HSE06 hybrid DFT predicts that a Si dangling bond (backed by two Si and one Ge, a model of the Pb1 centre) with added O near the interface of SiO2/Si0.75Ge0.25(001) interface with the Si0.75Ge0.25 strained to Si (1.0 Å from interface 1 on the Si0.75Ge0.25 side) (remark: one site in one model; the site was built around H, so may be tight; a lower structure may be missing; the passivant also bonds to other atoms; its rebonding leaves an atom further out short of a bond; its depth differs with its charge; not checked against measurements) has a dissociation energy for release of a free O atom, defect charge q = +1 in both initial and final states of 6.98 eV, a dissociation energy for release of a free O atom, defect charge q = 0 in both initial and final states of 6.88 eV, an E_bind(O) (relative to the isolated atom, εF at the VBM of Si0.75Ge0.25, positive if exothermic) of 6.88 eV and an O binding energy relative to the gas-phase atom (positive when bound, EF midway between the VBM and CBM of Si0.75Ge0.25) of 6.88 eV.